## InGaZnO₄ in the amorphous state, O atom (bonded to 1 In, 1 Ga and 1 Zn at 1.81 to 2.13 Å), defect-free, quenched sample 4
r2SCAN with semicore states results
remark: such values missed their lab check; a learned potential made the glass
¹⁷O quadrupole coupling constant (C_Q): 4.01 MHz